Simulation summary

## Al7P6Sb in R3, Si substituting for P (site 2 of 2), 1 in 24
DFT (r2SCAN) results
calculated maximum gap around the Fermi energy: 1.359 eV
calculated occupied-unoccupied gap: 0.000 eV